Simulation summary

With transition-state theory on optB88-vdW//r²SCAN+rVV10 (no better than guessing on published processes), we obtain for the initial uptake of bis(cyclopentadienyl)dihydridomolybdenum after the inhibitor butanethiol (100 Pa; a full layer wherever it stays) on bare TiN(100) against amorphous SiO2 terminated by 4.1 OH per nm² (at 10 Pa precursor) (remark: r2SCAN+rVV10 missed its lab check on sticking probabilities; first steps on ideal surfaces, not a film's selectivity; one patch of a glass that a learned potential made; the limits are for a further step that takes 1 s or no time; the slab has a lower form; this approach missed its lab check on selectivity; uptake on SiO2 may be too high; uptake on TiN(100) is rough) a lower bound on log₁₀(r_TiN(100)/r_SiO2) at 150 °C of -94.1, a lower bound on log₁₀(r_TiN(100)/r_SiO2) at 250 °C of -75.9, a lower bound on log₁₀(r_TiN(100)/r_SiO2) at 350 °C of -62.1, an upper bound of the log10 uptake-rate ratio of TiN(100) to SiO2 at 150 °C of -50.9, an upper bound of the log10 uptake-rate ratio of TiN(100) to SiO2 at 250 °C of -41.3 and an upper bound of the log10 uptake-rate ratio of TiN(100) to SiO2 at 350 °C of -34.7.